Calculated properties

clean NiAl(110), ordered monolayer of the thiol C11H25NS (R-SH → RS* + ½ H2, R = 11-aminoundecyl), 1-molecule cell, 4.33 molecules/nm² by r2SCAN+rVV10 on rev-vdW-DF2 geometries (remark: this kind of calculation missed its lab check; such changes were mostly too negative) -> overlayer-induced change in work function ΔW -2.63 eV
4H-SiC(0001), with one OH on each top Si atom, ordered monolayer of the aminosilane C15H35NOSi (O-H* + R-SiMe2(NMe2) → O-SiMe2R* + HNMe2, R = 11-hydroxyundecyl), 2.04 molecules per nm², 1 per cell by optB88-vdW on rev-vdW-DF2 geometries (remark: this kind of calculation missed its lab check; on the hexagonally stacked one of this polytype's two terraces; such changes were mostly too negative; the uncoated slab has two close forms, which differ in work function; the reference surface relaxed to a lower form) -> work function change upon coating (vacuum level shift, no band bending) 0.17 eV
bare Ni(111), ordered monolayer of the carboxylic acid C3H6O2 (R-COOH → RCOO* + ½ H2, R = ethyl), 5.5 molecules per nm², 2 per cell by optB88-vdW on rev-vdW-DF2 geometries (remark: this kind of calculation missed its lab check; such changes were mostly too negative; noisy by about 0.05 eV) -> overlayer-induced change in work function ΔW -1.46 eV
adsorbate-free Pt(111) surface, ordered monolayer of the thiol C6H5F9S (R-SH → RS* + ½ H2, R = 1H,1H,2H,2H-perfluorohexyl), 1-molecule cell, 3 molecules/nm² by r2SCAN+rVV10 on rev-vdW-DF2 geometries (remark: this kind of calculation missed its lab check; such changes were mostly too negative) -> overlayer-induced change in work function ΔW -0.89 eV
hydroxylated monoclinic HfO2(001), with 7.6 bridging OH per nm², ordered monolayer of the aminosilane C12H29NSi (O-H* + R-SiMe2(NMe2) → O-SiMe2R* + HNMe2, R = octyl), 2.53 molecules per nm², 2 per cell by BEEF-vdW on rev-vdW-DF2 geometries (remark: this kind of calculation missed its lab check; such changes were mostly too negative) -> work function change upon coating (vacuum level shift, no band bending) -0.33 eV
bare rutile TiO₂(110), ordered monolayer of the sulfonic acid C12H26O3S (R-SO3H → RSO3* + H*, R = dodecyl, H* on a surface anion), 2-molecule cell, 5.23 molecules/nm² by optB88-vdW on rev-vdW-DF2 geometries (remark: this kind of calculation missed its lab check; sensitive to the slab's thickness; such changes were mostly too negative; not every molecule is bonded to the surface; protons moved, so the layer isn't quite the equation's product) -> work function change upon coating (vacuum level shift, no band bending) -1.17 eV
adsorbate-free Co(0001) surface, ordered monolayer of the carboxylic acid C11H5F17O2 (R-COOH → RCOO* + ½ H2, R = 1H,1H,2H,2H-perfluorodecyl), 1-molecule cell, 2.72 molecules/nm² by optB88-vdW on rev-vdW-DF2 geometries (remark: this kind of calculation missed its lab check; such changes were mostly too negative; noisy by about 0.05 eV) -> overlayer-induced change in work function ΔW 0.32 eV
bare Ag(111), ordered monolayer of the phosphonic acid C6H2F5O3P (R-PO(OH)2 → RPO3H* + ½ H2, R = pentafluorophenyl), 3.97 molecules per nm², 2 per cell by optB88-vdW on rev-vdW-DF2 geometries (remark: this kind of calculation missed its lab check; such changes were mostly too negative; noisy by about 0.05 eV) -> overlayer-induced change in work function ΔW 0.89 eV
bare CoSi2(111), ending in a Si-Co-Si trilayer, ordered monolayer of the thiol C10H5F17S (R-SH → RS* + ½ H2, R = 1H,1H,2H,2H-perfluorodecyl), 1-molecule cell, 2.73 molecules/nm² by optB88-vdW on rev-vdW-DF2 geometries (remark: this kind of calculation missed its lab check; such changes were mostly too negative; noisy by about 0.05 eV) -> overlayer-induced change in work function ΔW -0.16 eV
adsorbate-free Rh(111) surface, ordered monolayer of the thiol C7H8S (R-SH → RS* + ½ H2, R = benzyl), 2-molecule cell, 4.02 molecules/nm² by r2SCAN+rVV10 on rev-vdW-DF2 geometries (remark: this kind of calculation missed its lab check; such changes were mostly too negative) -> overlayer-induced change in work function ΔW -1.52 eV
bare AlN(10-10), ordered monolayer of the phosphonic acid C7H9O3P (R-PO(OH)2 → RPO3H* + H*, R = benzyl, H* on a surface anion), 3.24 molecules per nm², 1 per cell by rev-vdW-DF2 (remark: this kind of calculation missed its lab check; such changes were mostly too negative; protons moved, so the layer isn't quite the equation's product) -> work function change upon coating (vacuum level shift, no band bending) 0.93 eV
clean hexagonal La₂O₃(0001), ordered monolayer of the thiol C6H6S (R-SH → RS* + H*, R = phenyl, H* on a surface anion), 2-molecule cell, 4.99 molecules/nm² by r2SCAN+rVV10 on rev-vdW-DF2 geometries (remark: this kind of calculation missed its lab check; such changes were mostly too negative; includes a rearrangement of the surface) -> work function change upon coating (vacuum level shift, no band bending) 0.17 eV
adsorbate-free Cu(100) surface, ordered monolayer of the alcohol C12H26O (R-OH → RO* + ½ H2, R = dodecyl), 2-molecule cell, 4.51 molecules/nm² by rev-vdW-DF2 (remark: this kind of calculation missed its lab check; such changes were mostly too negative) -> overlayer-induced change in work function ΔW -1.15 eV
adsorbate-free Ta(110) surface, ordered monolayer of the sulfonic acid C18H38O3S (R-SO3H → RSO3* + ½ H2, R = octadecyl), 2-molecule cell, 3.72 molecules/nm² by rev-vdW-DF2 (remark: this kind of calculation missed its lab check; such changes were mostly too negative) -> overlayer-induced change in work function ΔW -2.74 eV
clean GaN(10-10), ordered monolayer of the phosphonic acid C12H27O3P (R-PO(OH)2 → RPO3H* + H*, R = dodecyl, H* on a surface anion), 1-molecule cell, 3.04 molecules/nm² by r2SCAN+rVV10 on rev-vdW-DF2 geometries (remark: this kind of calculation missed its lab check; such changes were mostly too negative; protons moved, so the layer isn't quite the equation's product) -> work function change upon coating (vacuum level shift, no band bending) 0.60 eV
adsorbate-free Ir(111) surface, ordered monolayer of the thiol C11H24OS (R-SH → RS* + ½ H2, R = 11-hydroxyundecyl), 2-molecule cell, 4.49 molecules/nm² by optB88-vdW on rev-vdW-DF2 geometries (remark: this kind of calculation missed its lab check; such changes were mostly too negative; noisy by about 0.05 eV) -> overlayer-induced change in work function ΔW -2.31 eV